First-principles data

crystal; symmetry; system; functional; lattice thermal conductivity [W/(m K)]; isotopically pure lattice thermal conductivity [W/(m K)]; lattice thermal conductivity in 100 nm grains [W/(m K)]; lattice thermal diffusivity [mm²/s]; isochoric heat capacity [MJ/(m³ K)]; heat capacity weighted anharmonic linewidth percent of frequency
monoclinic Ca₃Sr₂Sb₄; P2₁/c; temperature: 600 K; r2SCAN+rVV10; 0.49; 0.49; 0.44; 0.38; 1.29; 5.2